amorphous SiO2 with 4.1 OH/nm², reaction O-H* + Hf(MeCp)2Me(OMe) → O-Hf(MeCp)2Me* + MeOH (Hf(MeCp)2Me(OMe) = methoxo(methyl)bis(methylcyclopentadienyl)hafnium) at a full inhibitor layer of butylphosphonic acid (bound by BuPO3H2 + OH* → PC4H10O3* + H2O; 3.4 per nm²), lateral cell area: 1.45 nm²
functional: r²SCAN+rVV10
remark: a spectator ligand has slipped on or left its metal; an unconfirmed saddle; one patch of a glass that a learned potential made; the slab has a lower form
reacting H-O distance at the transition state (shorter of two): 1.00 angstrom
TS H···O distance, longer reacting contact: 1.65 angstrom
reacting Hf-O distance at the transition state (shorter of two): 2.13 angstrom
TS Hf···O distance, longer reacting contact: 2.56 angstrom